MgBi2O6 (space group P42/mnm), Nb substituting for Mg, 1 in 4
functional: PBEsol
remark: doubtful
net spin moment of the cell: 0.137 μB
largest spin moment on one atom: 0.035 μB

KLaFe2O6 (space group P4/mmm), neutral La_K, 40-atom cell
functional: PBEsol
remark: doubtful
net spin moment of the cell: 26.09 μB

Ga3AlPAs3 (space group Pmm2), neutral Ga_P, 32-atom cell
functional: r2SCAN
remark: doubtful
net spin moment of the cell: 0.296 μB
largest spin moment on one atom: 0.050 μB

Cs2CdS2 (space group Ibam), Cu_Cd, 1 in 6
functional: r2SCAN
net spin moment of the cell: 1 μB
largest spin moment on one atom: 0.424 μB

H2CdO2 (space group Cm), Ag substituting for Cd, 1 in 6
functional: r2SCAN+D3(BJ)-ATM
net spin moment of the cell: 1 μB
largest spin moment on one atom: 0.483 μB

dilithium sulfate (space group Cmcm), neutral Li_S, 42-atom cell
functional: mBEEF
net spin moment of the cell: 5 μB
largest spin moment on one atom: 1.183 μB

SiO2 (space group I-42d), Mg substituting for Si, 1 in 16
functional: r2SCAN
net spin moment of the cell: 2 μB
largest spin moment on one atom: 0.369 μB

Ba2Ag2AsSb (space group P-6m2), neutral V_As, 24-atom cell
functional: r2SCAN
remark: doubtful: the moment doesn't fit the electron count, so bands are partly filled on this k-mesh
net spin moment of the cell: 0.556 μB
largest spin moment on one atom: 0.023 μB